{"compound": "low-density a-InGaZnO₄ model with ρ = 5.24 g·cm⁻³", "system": "In atom (bonded to 5 O; 2.57 Å from the defect) at interstitial H (charge +1; as a hydroxyl; nearest metals Ga at 2.4 Å, In at 2.6 Å, Zn at 3.2 Å, Zn at 3.4 Å and Ga at 3.8 Å)", "method": "HSE06 on r²SCAN geometries", "remark": "such values missed their lab check, which had only other elements; a learned potential made the glass; the structure isn't a minimum in HSE06", "quadrupole coupling C_Q of ¹¹⁵In [MHz]": 102}
{"compound": "In-Ga-Zn oxide (amorphous, 3:1:2 metal atomic ratio)", "system": "In atom (bonded to 5 O; 2.81 Å from the defect) at interstitial H (charge -1; as H on metal; nearest metals In at 1.8 Å, Zn at 1.8 Å, In at 2.8 Å, Zn at 2.8 Å and Zn at 3.0 Å)", "method": "HSE06 on r²SCAN geometries", "remark": "such values missed their lab check, which had only other elements; a learned potential made the glass; usually not the lowest form at this charge; includes a lasting rearrangement of the glass", "quadrupole coupling C_Q of ¹¹⁵In [MHz]": -288}
{"compound": "In-Ga-Zn oxide (amorphous, 10:1:1 metal atomic ratio)", "system": "In atom (bonded to 4 O; to 5 O without the defect; 3.04 Å from the defect) at an O vacancy (charge 0; the missing O was bonded to 4 In; nearest metals In at 2.0 Å, In at 2.0 Å, In at 2.5 Å, In at 3.0 Å and Zn at 3.4 Å)", "method": "r²SCAN", "remark": "such values missed their lab check, which had only other elements; a learned potential made the glass; it may ionize in a larger cell", "quadrupole coupling C_Q of ¹¹⁵In [MHz]": -326, "field-gradient asymmetry η": 0.57}
{"compound": "amorphous In-Ga mixed oxide with a molar In-to-Ga ratio of 1:1", "system": "In atom (bonded to 6 O at 2.07 to 2.22 Å), defect-free, melt-quenched sample 3", "method": "LAK on r²SCAN geometries", "remark": "such values missed their lab check, which had only other elements; a learned potential made the glass", "quadrupole coupling C_Q of ¹¹⁵In [MHz]": 159}
{"compound": "a-In₂O₃", "system": "In atom (bonded to 4 O; to 5 O without the defect; 2.58 Å from the defect) at an O vacancy holding one H (charge +1; as H on metal; the missing O was bonded to 4 In; nearest metals In at 2.0 Å, In at 2.5 Å, In at 2.6 Å, In at 3.0 Å and In at 3.7 Å)", "method": "r²SCAN", "remark": "such values missed their lab check, which had only other elements; a learned potential made the glass", "quadrupole coupling C_Q of ¹¹⁵In [MHz]": -306, "field-gradient asymmetry η": 0.85}
{"compound": "In-Ga-Zn oxide (amorphous, 4:1:1 metal atomic ratio)", "system": "In atom (bonded to 5 O; 2.26 Å from the defect) at interstitial H (charge +1; as a hydroxyl; nearest metals In at 2.3 Å, In at 2.6 Å, Zn at 2.6 Å, In at 2.6 Å and In at 2.8 Å)", "method": "r²SCAN", "remark": "such values missed their lab check, which had only other elements; a learned potential made the glass; the sign means little, as η is near 1", "quadrupole coupling C_Q of ¹¹⁵In [MHz]": -192, "field-gradient asymmetry η": 0.94}
{"compound": "amorphous In-Ga-Zn oxide (In:Ga:Zn = 3:1:1)", "system": "In atom (bonded to 5 O at 2.02 to 2.24 Å), defect-free, quenched sample 1", "method": "LAK on r²SCAN geometries", "remark": "such values missed their lab check, which had only other elements; a learned potential made the glass", "quadrupole coupling C_Q of ¹¹⁵In [MHz]": -266}
{"compound": "amorphous In-Zn mixed oxide with a molar In-to-Zn ratio of 1:1", "system": "In atom (bonded to 5 O; 2.52 Å from the defect) at interstitial H (charge +1; as a hydroxyl; nearest metals In at 2.5 Å, In at 2.7 Å, In at 2.7 Å, Zn at 2.8 Å and Zn at 2.9 Å)", "method": "r²SCAN", "remark": "such values missed their lab check, which had only other elements; a learned potential made the glass; includes a lasting rearrangement of the glass", "quadrupole coupling C_Q of ¹¹⁵In [MHz]": 139, "field-gradient asymmetry η": 0.65}
{"compound": "amorphous In-Ga-Zn oxide (In:Ga:Zn = 5:1:3)", "system": "In atom (neighbours O at 2.06, 2.13, 2.15, 2.17 and 2.20 Å; nearest metal In at 3.19 Å; 2.5 Å from the defect) at interstitial H (charge +1; as a hydroxyl; nearest metals In at 2.5 Å, In at 2.7 Å, Zn at 2.8 Å, In at 2.9 Å and In at 3.0 Å)", "method": "LAK on r²SCAN geometries", "remark": "such values missed their lab check, which had only other elements; a learned potential made the glass", "quadrupole coupling C_Q of ¹¹⁵In [MHz]": 186, "field-gradient asymmetry η": 0.80}
{"compound": "In-Ga-Zn oxide (amorphous, 4:2:3 metal atomic ratio)", "system": "In atom (bonded to 6 O; 2.53 Å from the defect) at interstitial H (charge -1; as a hydroxyl; nearest metals Zn at 2.5 Å, In at 2.5 Å, In at 2.5 Å, In at 2.7 Å and Zn at 2.9 Å)", "method": "HSE06 on r²SCAN geometries", "remark": "such values missed their lab check, which had only other elements; a learned potential made the glass; it may ionize in a larger cell; metals trap two of the electrons, and in HSE06 such forms are almost never as stable as charge +1", "quadrupole coupling C_Q of ¹¹⁵In [MHz]": -97}
{"compound": "amorphous In-Ga mixed oxide with a molar In-to-Ga ratio of 3:1", "system": "In atom (bonded to 6 O; 3.97 Å from the defect) at interstitial H (charge -1; as H on metal; nearest metals In at 1.8 Å, In at 1.9 Å, Ga at 2.8 Å, Ga at 3.0 Å and Ga at 3.7 Å)", "method": "LAK on r²SCAN geometries", "remark": "such values missed their lab check, which had only other elements; a learned potential made the glass; usually not the lowest form at this charge", "quadrupole coupling C_Q of ¹¹⁵In [MHz]": -142}